Calculated properties

Formula & Symmetry & System & Theory & Remark & Result \\
\hline
AgCoAl & I4mm, no. 107 & - & r2SCAN & - & volume 13.6 Å³ per atom \\
Th$_{4}$As$_{3}$PTe$_{4}$ & I-42m, no. 121 & - & PBEsol & - & energy of formation -1.19 eV per atom \\
HfZrS2Se2 & P-3m1 & Te substituting for S, 1 in 8 & PBE+D3(BJ) & - & substitution energy 1.36 eV \\
manganese disulphide (MnS$_{2}$) & P-1, no. 2 & ultrathin sheet, 2 layers & PBE+D3(BJ) & doubtful & mean electron mass 3.91 electron masses \\